1. erbium trichloride (Fddd, #70): r²SCAN+rVV10 change of the mean refractive index with pressure 54.45 10⁻³ per GPa, largest acousto-optic figure of merit for longitudinal sound 70.33 10⁻¹⁵ s³/kg, largest Brillouin figure n⁷p²/ρv 399 10⁻⁹ m² s/kg
2. yttrium sesquisulfide (P6_3/m, #176): r2SCAN meta-GGA shear modulus 27 GPa, Young's modulus 67 GPa
3. diantimony pentasulfide (P2_1, #4): r²SCAN+rVV10 calculated band gap 1.09 eV
4. Li2ScTiB6 (P2/m, #10): r2SCAN meta-GGA density 2.87 g/cm³, energy above competing phases 68 meV/atom, cohesive energy 5.53 eV/atom, states at Fermi level 0.21 per eV per atom